Task: estimate the r2SCAN result for Rb2CsSiF7 (No. 127).
Answer: ΔHf -3.33 eV per atom

Task: estimate the HSE06 result for KSn4P3O12 (No. 161).
Answer: calculated VBM–CBM gap 4.80 eV

Task: estimate the r2SCAN result for Ga6Ni4Sr (No. 187).
Answer: color coordinate L* 82, redness (a*) 0.00, CIELAB b* (+ yellow, − blue) 14 and CIELAB chroma 14

Q: What does r2SCAN give for Ga2Pd4LaCa (No. 187)?
A: The resistivity × MFP, worst axis is 18.7 ×10⁻¹⁶ Ω m².

Task: estimate the r2SCAN result for Al2Ag4Ca3 (No. 12).
Answer: 44 component of the elastic stiffness tensor in Voigt notation 18.3 GPa, 55 component of the elastic stiffness tensor in Voigt notation 22.0 GPa, 66 component of the elastic stiffness tensor in Voigt notation 22.0 GPa, 15 component of the elastic stiffness tensor in Voigt notation -5.0 GPa, 25 component of the elastic stiffness tensor in Voigt notation -6.6 GPa and 35 component of the elastic stiffness tensor in Voigt notation -11.5 GPa

Q: What does r2SCAN give for Nb3Hf (No. 63)?
A: The calculated E_gap with SO coupling is 0.00 eV.

Task: estimate the r²SCAN+U result for Mn4OF6 (P42/nmc).
Answer: ratio of bulk modulus to shear modulus 2.73, longitudinal acoustic velocity 6.11 km s⁻¹, shear-wave speed cs 3.03 km s⁻¹, mean sound velocity vm 3.40 km s⁻¹, T_Debye 442 K and minimum lattice thermal conductivity 1.3 W/(m·K)

Q: What does r²SCAN+rVV10 give for TiIn3Y3Te8 (No. 166)?
A: The ⟨q_Bader⟩(Y) is 1.81 e, the ⟨q_Bader⟩(In) is 0.61 e, the ⟨q_Bader⟩(Ti) is 1.53 e and the ⟨q_Bader⟩(Te) is -1.10 e.